First-principles data

Formula, Symmetry, System, Functional, "Distance from Nb to its nearest atom (in the bulk, charge 0) [Å]", "Löwdin charge of Nb (in the bulk, charge 0) [e]", "Hirshfeld moment of Nb (in the bulk, charge 0) [μB]", "Relaxation volume (in the bulk, charge 0) [Å³]"
Si, Fd-3m, "Nb on Si's site at the 90° Shockley partial, Burgers vector 1/6⟨112⟩, line along ⟨110⟩, glide plane (111), core structure: glide set, with the single-period reconstruction, one defect per 15.4 Å of line", r²SCAN, 2.51, 0.60, 0.73, 10.0